Calculated properties

LiLa4CuO8 (space group #65)
functional: r2SCAN shifted to the HSE06 gap
photon energy at which the direct absorption coefficient reaches 1 μm⁻¹: 2.91 eV
computed offset of the absorption onset above the band gap: 0.27 eV
photon energy at which the direct absorption coefficient reaches 10 μm⁻¹: 3.80 eV
linear absorption coefficient (direct transitions, 589 nm): 0.00 per μm
ideal solar conversion efficiency of a 0.5 micron thick PV cell without phonon-assisted absorption: 4.6 %

Sr4Se3S (space group #13)
functional: r2SCAN+rVV10
46 component of the elastic stiffness tensor in Voigt notation: 11.9 GPa

Sr2Ti6O11N2 (space group #8)
functional: r²SCAN
distance to the convex hull: 41 meV atom⁻¹
cohesive energy: 6.53 eV atom⁻¹
mass density: 4.23 g/cc

Gd2CI (space group #194)
functional: r²SCAN
DOS at EF with SOC: 0.26 per eV per atom

NbSb3O8 (space group #7)
functional: r²SCAN
electron band mass: 0.68 m_0

Nb4SnC2Te (space group #187)
functional: r²SCAN
width of the energy range where the principal components of Re ε differ in sign: 0.00 eV
mean imaginary part of the interband dielectric function from 800 to 2500 nm: 38

Ca4YMg5 (space group #123)
functional: r²SCAN
unscreened plasma frequency: 4.42 eV
vF,rms: 5.53 ×10⁵ m/s
resistivity–mean free path product (ρλ): 14.8 ×10⁻¹⁶ Ω m²
minimum plasma frequency: 4.16 eV
ωp,max: 4.55 eV
resistivity–mean free path product along the best axis: 14.4 ×10⁻¹⁶ Ω m²

Ag2PtF6 (space group #136)
functional: r2SCAN shifted to the HSE06 gap
photon energy at which the direct absorption coefficient reaches 1 μm⁻¹: 3.56 eV
computed offset of the absorption onset above the band gap: 0.24 eV
photon energy at which the direct absorption coefficient reaches 10 μm⁻¹: 3.71 eV
linear absorption coefficient (direct transitions, 589 nm): 0.00 per μm
ideal solar conversion efficiency of a 0.5 micron thick PV cell without phonon-assisted absorption: 1.1 %

SrB2TeO6 (space group #148)
functional: r²SCAN
bulk elastic modulus: 106 GPa

TaMnPt6 (space group P4/mmm)
functional: r²SCAN
volume: 15.3 A^3/atom

Mg2Ir5SiB2 (space group #127)
functional: r²SCAN
(ρλ)_max (worst transport axis): 38.1 ×10⁻¹⁶ Ω m²

Ti4Cu2Ga5 (space group #10)
functional: r²SCAN
net magnetic moment μ: 0.00 Bohr magnetons per atom